1. rhombohedral Ba3W2O9(01-12)/cubic CaS(100) stack: r²SCAN+rVV10 with HSE06 band edges ΔEv (film relative to the substrate) -2.17 eV, ΔEc (film relative to the substrate) -0.64 eV
2. rhombohedral GeSb2Te4(0001)/orthorhombic Ag2O3(110) stack: r²SCAN+rVV10 with HSE06 band edges ΔEv (film relative to the substrate) 1.53 eV